Calculated properties

[r2SCAN] BaV2TeO8 (C2/m): heat of formation = -2.34 eV/atom
[r2SCAN+rVV10] La2SnBi intermetallic (Cmcm): heat of formation = -1.10 eV/atom
[r2SCAN+U] NpTaO4 (neptunium tantalum oxide) (P2/c): heat of formation = -3.44 eV/atom
[r2SCAN+U] NiOsF6 (R-3): heat of formation = -2.03 eV/atom
[r2SCAN+rVV10] C3H6N7NaO2 (C2/c): heat of formation = -0.33 eV/atom
[r2SCAN] Nb6MoNi intermetallic (I4/mmm): heat of formation = -0.02 eV/atom
[r2SCAN] MgPt2Ag (I4/mmm): heat of formation = -0.47 eV/atom
[r2SCAN] SrLa2BeO5 (strontium lanthanum beryllium oxide) (Pna2_1): heat of formation = -3.40 eV/atom